Simulation summary

Q: What does optB86b-vdW give for NbTe₃ in P2₁/m?
A: The density is 7.29 g/cm3, the ΔE vs. competing phases is 61 meV per atom and the D(E_F) is 0.42 per eV per atom.